Simulation summary

- MoTe2 (P21/m), sheet, 1 layer: LDA electronic density of states near the Fermi level (within about 0.2 eV) 0.262 states/eV per atom
- Li2VO2F, (100) thin film, about 9 Å thick (on the ordered crystal's own axes), with Fe for the outermost V: LDA electronic density of states near the Fermi level (within about 0.2 eV) 0.350 states/eV per atom, spin polarization ratio near the Fermi energy 27.16 %, maximum spin magnetic moment on a single atom 2.790 Bohr magnetons